LAK on r2SCAN geometries predicts that a Zn atom (bonded to 4 O at 1.92 to 2.02 Å) in InGaZnO4 (amorphous) (non-defective cell, melt-quench realization 4) (remark: such values missed their lab check; a learned potential made the glass) has a C_Q(⁶⁷Zn) of 18.9 MHz.